oxygen adlayer formed by exposing Rh(111) to 530 langmuirs of O2 at 300 K; kinetic Monte Carlo on r2SCAN (VASP); oxygen coverage 0.48 ML
oxygen adlayer formed by exposing Ti(0001) to 33.4 langmuirs of O2 at 450 K; kinetic Monte Carlo on r2SCAN (VASP, hop ceiling: 3, runs: 32); oxygen coverage 0.50 ML
oxygen adlayer formed by exposing Ir(111) to 50 langmuirs of O2 at 280 K; kinetic Monte Carlo on BEEF-vdW (VASP); oxygen coverage 0.53 ML
oxygen adlayer formed by exposing Pt(111) to 30 langmuirs of O2 at 200 K; kinetic Monte Carlo on BEEF-vdW (VASP); oxygen coverage 0.01 ML
oxygen adlayer formed by exposing Ru(0001) to 1.38 langmuirs of O2 at 350 K; kinetic Monte Carlo on BEEF-vdW (VASP); oxygen coverage 0.29 ML
oxygen adlayer formed by exposing Mo(110) to 99 langmuirs of O2 at 450 K; kinetic Monte Carlo on r2SCAN (VASP, runs: 64); oxygen coverage 0.76 ML
oxygen adlayer formed by exposing Nb(110) to 300 langmuirs of O2 at 600 K; kinetic Monte Carlo on BEEF-vdW (VASP); oxygen coverage 1 ML
oxygen adlayer formed by exposing Zr(0001) to 100 langmuirs of O2 at 300 K; kinetic Monte Carlo on BEEF-vdW (VASP); oxygen coverage 1 ML
oxygen on Ni(111), after 30 L of O2 at 200 K; kinetic Monte Carlo on BEEF-vdW (VASP); oxygen coverage 0.23 ML
monolayer Mo/W(110) surface with oxygen adsorbed from 13.7 L of O2 at 350 K; kinetic Monte Carlo on r2SCAN (VASP); oxygen coverage 0.30 ML
oxygen adlayer formed by exposing V(110) to 3 langmuirs of O2 at 350 K; kinetic Monte Carlo on the mean of r2SCAN and BEEF-vdW; oxygen coverage 0.29 ML
monolayer Rh/Ru(0001) surface with oxygen adsorbed from 10 L of O2 at 500 K; kinetic Monte Carlo on BEEF-vdW (VASP, hop ceiling: 0.3); oxygen coverage 0.34 ML